First-principles data

compound	space group	system	theory	remark	result
tetragonal Ag5Cu3(100)	I4mm	film thickness 3.9 Å	PBEsol	doubtful	D(E) averaged from about 0.2 eV below to about 0.2 eV above EF 0.282 states/eV per atom
LaBrI2	-	Se substituting for Br in a sheet, 1 in 8	HSE06	-	unit-cell parameter a 4.375 Å; unit-cell parameter b 9.950 Å; thickness between the outermost atoms 4.183 Å; average nearest-neighbor distance at the 2-coordinate dopant site 2.967 Å; ΔA_atom/A_atom -0.311 %
monoclinic Sc3SiTe2	C2/m	-	SG4	doubtful: it includes the strain energy of another functional's geometry	E_f -1.08 eV atom⁻¹
rhombohedral Hf3N	R-3c	-	r2SCAN	-	D(E) averaged from about 0.2 eV below to about 0.2 eV above EF 0.625 states/eV per atom